DFT results

| formula | symmetry | functional | remark | formation energy [eV/atom] |
|---|---|---|---|---|
| LaPtTe | P-6m2 | RPA@r2SCAN | - | -1.19 |
| InAlTe3 | R3c | PET-OMAD-S (machine-learned potential) | - | -0.26 |
| Sn5Si7 | P3m1 | DFT-LDA | - | 0.17 |
| YbNi2Si2 | I4/mmm, No. 139 | GGA-PBEsol | - | -0.78 |
| MgCdSn2Sb4 | I-4, No. 82 | SevenNet-l3i5 (machine-learned potential) | - | -0.10 |
| Ruddlesden–Popper Sr3Ti2O7 | - | GGA-PBEsol | - | -3.20 |
| Ta3CN2 | Ima2, No. 46 | SevenNet-0 (machine-learned potential) | - | -0.74 |
| HgZn3S4 | Cm, No. 8 | r²SCAN | - | -0.78 |
| Ga2CrN3 | C2/m | HSE | - | -0.31 |
| Ag2MgI4 | P-42m, No. 111 | WC | - | -0.70 |
| HfSnS2 | R-3m | GGA-PBEsol | - | -1.15 |
| KMg4Bi3 | P4/mmm, No. 123 | GGA-PBEsol | - | -0.34 |
| K4SiGeP4 | I222, No. 23 | DFT-LDA | - | -0.46 |
| Zr4CN3 | Pm-3m, No. 221 | RPA@r2SCAN | - | -1.66 |
| ScGa2AlN4 | Amm2 | GGA-PBEsol | - | -1.03 |
| KAgO2 | C2/c | MACE-MPA-0 (machine-learned potential) | - | -0.80 |
| K3Ag3Sb2 | R-3m, No. 166 | PBEsol+D3 | doubtful: it includes the strain energy of another functional's geometry | -0.23 |
| SrCuGa | P63/mmc, No. 194 | HSE | - | -0.24 |
| Sn2Se3 | R-3m, No. 166 | optB88-vdW | - | -0.41 |
| ScAlTa2O8 | Cmmm | r²SCAN | - | -3.32 |
| TiNbW2N4 | Pmm2 | DFT-LDA | doubtful: it includes the strain energy of another functional's geometry | -1.46 |
| AlScGa | P63/mmc | GGA-PBEsol | - | -0.40 |
| Al2RuGa3 | R-3m | DFT-LDA | - | -0.06 |
| TaNi2As2 | P-3m1, No. 164 | r2SCAN+rVV10 | - | -0.33 |